Compound & Symmetry & Case & Method & Energy of substitution [eV] \\
\hline
YRh7 & Fm-3m & Ru substituting for Rh (next to 12 Rh), 1 in 28 & SOGGA & 0.04 \\
CdAs$_{2}$ & I4$_{1}$22 & Mn at the Cd position, 1-in-16 replacement & DFT (r2SCAN) & 0.04 \\